Within derived from the RPA on the spins' coupling (on r2SCAN+U's orbitals), V4O5(PO4)2 (P1) (remark: too small to rank the orders) is found to have a lead of the best antiparallel order over parallel spins by the RPA of -0.5 meV per magnetic atom.